First-principles data

[MACE-MPA-0+D3(BJ) (machine-learned potential)] SnCSi2O8 (P3m1): ΔH_f = -1.97 eV per atom